r2SCAN+rVV10 predicts that Hf3Cu2Tl2Se8 (#12) has an average Tl Bader charge of 0.62 e, an average Cu Bader charge of 0.31 e, an average Hf Bader charge of 2.07 e and an average Se Bader charge of -1.01 e. HSE06 predicts that K2Na(CO3)(HCO3)·2H2O (#62) has a computed minimum direct band gap of 6.34 eV and a computed Eg^SOC of 6.34 eV. r2SCAN predicts that CoIrGaAl (F-43m) has a volume of 12.8 A^3/atom. r2SCAN+U predicts that CrMnCa2O6 (#2) has an energy above hull (E_hull) of 35 meV per atom and a mass density of 4.52 g/cc. r2SCAN+rVV10 predicts that AcTlI (#166) has an in-plane electron effective mass m*ab of 0.49 m_e and a c-axis electron effective mass of 0.69 m_e. r2SCAN predicts that Ga5Pd3Ca2 (#72) has a ΔHf of -0.72 eV atom⁻¹. r2SCAN gives beta-Ni2ThP2 a spectral reflectance R(λ) at 450 nm of 44 %, a spectral reflectance R(λ) at 550 nm of 50 %, a spectral reflectance R(λ) at 633 nm of 50 % and a spectral reflectance R(λ) at 650 nm of 50 %. r2SCAN predicts that Ag3CoLa4 (#123) has a volume of 26.5 A^3/atom. r2SCAN predicts that NpLi3S4 (#13) has a volume of 18.9 A^3/atom. r2SCAN gives 119Sn Mössbauer spectroscopy of Sn2Ga2Ca3 (#71) a tin isomer shift referenced to SnO2 or CaSnO3 of 1.85 mm/s, a Mössbauer quadrupole splitting of tin of 0.67 mm/s, an electric field gradient Vzz at Sn of -7.70 ×10²¹ V/m² and a Sn quadrupolar asymmetry parameter ηQ of 0.58. r2SCAN predicts that PtCaSi (#198) has a C11 of 109 GPa, a C12 of 83.2 GPa and a C44 of 34.5 GPa. r2SCAN predicts that SrRhAsO6 (P312) has an electric field gradient Vzz at Sr of -5.43 ×10²¹ V/m², a Sr quadrupolar asymmetry parameter ηQ of 0.00, a magnitude of CQ(Sr) of 40.1 MHz, a highest nuclear quadrupole resonance frequency of strontium of 6.68 MHz, an electric field gradient Vzz at Rh of -15.6 ×10²¹ V/m² and a Rh quadrupolar asymmetry parameter ηQ of 0.00.